DFT results

compound & symmetry & system & theory & remark & result \\
\hline
amorphous In-Ga-Zn oxide (In:Ga:Zn = 1:1:4) & - & O atom (bonded to 2 Ga and 1 Zn; 2.88 Å from the defect) at an O vacancy (charge 0; the missing O was bonded to 1 Ga and 2 Zn; nearest metals Ga at 1.5 Å, Zn at 1.7 Å, Zn at 2.2 Å, Zn at 3.1 Å and Zn at 3.2 Å) & LAK on r²SCAN geometries & such values missed their lab check; a learned potential made the glass & ¹⁷O QCC (C_Q) 4.39 MHz \\
a free-standing (100) film of 6 cation layers cut from cubic (fluorite, Fm-3m) CeO2 & - & with 3 HF taken up on each face per 29 Å² cell & one-shot HSE06 on r²SCAN+rVV10 orbitals and geometries & not checked against measurements; some molecules are loosely bound and turn easily; sensitive to the arrangement of H & change in ionization potential relative to the bare film (from the bulk VBM, averaged over both surfaces) 0.11 eV \\
Q³ α-cristobalite SiO$_{2}$(101) surface (4.9 SiOH nm⁻²) & - & band of the O-H stretch of OH bonded to B (one mode per cell) at the reacting site after the step B-O-H* + Hf(NMe2)4 → B-O-Hf(NMe2)3* + HNMe2 (earlier: BCl3 binds at O-H and loses Cl as HCl, then H2O replaces the grafted group's Cl with OH, releasing HCl (twice)), 1.6 nm² supercell & rev-vdW-DF2 & not checked against measurements; the product may have lower forms & out-of-plane IR intensity per cell 14 km/mol \\
second intermediate in the aqueous cleavage of the Si-O bond of Si(OSiH3)3-OH (a cluster model of SiO2) by water (helped by H2PO4⁻) & - & 3 further explicit waters, etchant at 1 mol/L, associative path; at this point: adduct & ωB97M-V/SMD//B3LYP-D4 & - & Wiberg bond index of the Si–O bond to the leaving group 0.65; intrinsic atomic orbital partial charge on the central silicon atom 1.86 e; leaving-oxygen IAO charge -0.84 e \\
ZnO & - & substitutional vanadium on the Zn site, charge +1, spin 1, about C3v symmetry, nucleus: Zn with 4 O at 1.95 to 2.04 Å, 3.22 Å from the atom with the most spin, mean of 3 alike & r²SCAN on HSE06 geometries & - & zinc-67 nuclear quadrupole coupling constant (NQCC) 13.4 MHz; atomic spin population (Voronoi partitioning) 0.003 electrons \\
gas-phase oxidative addition of HI to Pt(PF$_{3}$)$_{3}$ to form PtHI(PF$_{3}$)$_{3}$ & - & - & PW6B95-D3(BJ)//ωB97X-D3(BJ) & the same calculation in ωB97M-V missed its lab check on transition metals' reaction enthalpies; the path may end in a higher isomer of the product & ΔH of reaction at 298 K -62.7 kJ mol⁻¹ \\
a-HfO$_{2}$ (6.7 OH/nm²) & - & C atom (bonded to 2 H, N and C; one of 2 alike) of intact adsorbed SiH3(NEt2), adsorption density 0.84 nm⁻² & r²SCAN+rVV10 & one small patch, and a learned potential made the glass & d_C-H 1.09 Å; d_C-N 1.49 Å; C-C bond distance 1.52 Å; z − z(top heavy atom of the adsorbate-free surface) -0.1 Å \\
MgO & Fm-3m & Fe on Mg's site, charge 0, spin 2, about C2h symmetry & DD-PBE0 on HSE06 geometries & - & total iron spin population 3.71 electrons; total magnesium spin population 0.01 electrons; total oxygen spin population 0.29 electrons \\